Mg5Ni (P-62m, #189), neutral Mg on the Ni site (Mg_Ni), 36-atom cell, Ni-rich / DFT-PBEsol / energy of formation 0.04 eV
LaSn (P2_1/m, #11) / DFT-HSE06 / cell volume per atom 31.9 Å3/atom
BaHgSe2 (Pmc2_1, #26), S on the Se site (S_Se) (site 4 of 4), 1 in 16 / DFT-r2SCAN / unit-cell parameter a 4.398 Å / length of lattice vector b 15.01 Å / length of lattice vector c 7.655 Å / avg. dopant–NN distance 2.372 Å / relative change in volume per atom -0.700 %
Mn4FePtNi4 (P4/m, #83), (110) facet, 9.4 Å film / DFT-PBEsol / average nearest-neighbor distance ⟨dNN⟩ 2.440 Å / z_max − z_min of the slab's atomic positions 8.405 Å / minimum nearest-neighbour distance 2.321 Å
BaVAs2O8 (C2/m, #12) / r2SCAN+SOC / max. atomic spin moment ms 0.989 μB / magnitude of the largest atomic orbital magnetic moment 0.024 μB
HfSSe (C2/m, #12), 2D sheet, 5 layers / HSE06+D3(BJ) / E_vac − E_VBM 6.38 eV
Pb4Sn4S2TeSe5 (Pm) / PBE0 (remark: doubtful: it includes the strain energy of another functional's geometry) / mixing energy relative to Pb2Sn2SSe3 and Pb2Sn2STe3 in the R-3m structure -8.951 meV atom⁻¹
CaNb6Sn6 (P6/mmm), Bi substituting for Sn (site 2 of 3), 1 in 18 / DFT-PBEsol / substitutional energy 0.36 eV